r2SCAN+rVV10//rev-vdW-DF2 run on reaction Al(acac)(CH3)2* → Al(CH3)2* + acac* on Mo(111), acac: acetylacetonate (remark: this method puts whole depositions too far uphill) finished: reaction energy (each species adsorbed separately) = -0.47 eV
rev-vdW-DF2//r2SCAN+rVV10 run on clean (0001) surface of ruthenium, reaction MoO2Cl2 → MoO2Cl* + Cl* at a full inhibitor layer of 3-hexyne (bound by hexyne → C6H9* + ½ H2; 3.2 per nm²), less one molecule per cell,, simulation cell cross-section 1.57 nm² (remark: not checked against measurements) finished: reaction energy (from the separated reactants to the adsorbed products) = -2.24 eV